InZnCu2 (space group P4/mmm)
functional: r2SCAN
bare conduction-electron plasma energy Ep: 7.88 eV
minimum unscreened ħω_p over polarizations: 6.64 eV
lowest plasmon excitation energy: 12.96 eV
negative of the ratio of the real to the imaginary part of the permittivity at 633 nm: 0.43
solar energy absorption of an opaque layer: 27 %
T_lum (film thickness 10 nm): 12 %

CmNi2Pt3 (space group P6/mmm)
functional: r2SCAN
bare conduction-electron plasma energy Ep: 4.65 eV
minimum unscreened ħω_p over polarizations: 4.33 eV
negative of the ratio of the real to the imaginary part of the permittivity at 633 nm: 0.41
solar energy absorption of an opaque layer: 34 %
T_lum (film thickness 10 nm): 22 %
spectral width of the indefinite-permittivity range: 0.00 eV